Computed values

1. rutile TiO2 (P42/mnm), Ga on Ti's site next to Ga on Ti's site, charge -1, spin 1/2, about C2 symmetry, nucleus: Ti with 6 O at 1.92 to 2.01 Å, 4.53 Å from the atom with the most spin, mean of 2 alike: r2SCAN on HSE06 geometries (remark: this charge is never the stable one; in a test radical the isotropic part was over 25% off the all-electron value) isotropic ⁴⁷Ti hyperfine coupling a -0.33 MHz, axial ⁴⁷Ti hyperfine coupling b (A∥ = a + 2b) -0.12 MHz